First-principles data

| Crystal | Space group | Functional | K0 [GPa] | measured |
|---|---|---|---|---|
| CsCdSb | P4/nmm | PET-MAD-S 1.6 (machine-learned potential) | 19 | - |
| tetragonal CuIrCa2C | P4/mmm | PBEsol | 83 | - |
| tetragonal Al2Cu2PtIrHf2 | P-4m2 | PBEsol | 181 | - |
| monoclinic AlGa3SbN3 | Pm | MACE-MPA-0 (machine-learned potential) | 56 | - |
| rhombohedral Al4InAsSb4 | R3m | PET-OMat-S (machine-learned potential) | 48 | - |
| ZrGeO4 | I41/a | PBEsol | 224 | bulk modulus 238 GPa |
| orthorhombic AlGaCuTi | Pmmm | PBEsol | 130 | - |
| rhombohedral Bi2Au3NaKCs | R3m | PBEsol | 21 | - |
| chalcopyrite CuGaS2 | I-42d | r2SCAN | 86 | bulk modulus 96 GPa (gallite, isothermal, static compression) |
| orthorhombic FeTiB2 | Amm2 | SevenNet-l3i5 (machine-learned potential) | 215 | - |
| Cd3PbS4 | Pm-3m | LDA | 79 | - |
| YInS2 | R-3m | optB88-vdW | 47 | - |
| orthorhombic Mg2AsN3 | Cmc21 | PET-MAD-S 1.6 (machine-learned potential) | 135 | - |
| orthorhombic Mg2Ba2SeS3 | Pmm2 | PBEsol | 51 | - |
| Zn6GeO8 | Fm-3m | PBEsol | 165 | - |
| SrCaPt2Ga4 | Amm2 | PBEsol | 63 | - |
| orthorhombic Bi3AlGa3N | Pmm2 | PBEsol | 50 | - |
| C3GeSi10 | R3m | MACE-MPA-0 (machine-learned potential) | 85 | - |
| monoclinic GaB4As5 | Cm | PET-MAD-S 1.6 (machine-learned potential) | 115 | - |
| La2PtGa | Amm2 | SevenNet-l3i5 (machine-learned potential) | 61 | - |
| cubic AlFeRuHf | F-43m | PET-OMat-S (machine-learned potential) | 171 | - |
| cubic GaZnMg | F-43m | HSE06 | 52 | - |
| triclinic HgCu2Br3I | P1 | PBEsol | 19 | - |
| rhombohedral InCdSbS | R3m | PET-OMAD-S (machine-learned potential) | 46 | - |